{"formula": "La5Si4(100) surface", "sg": "P41212", "case": "Si termination above LaSi", "xc": "r2SCAN", "surface relaxation Δz of the outer Si atoms (relative to the slab center, outward positive) [angstrom]": -0.36}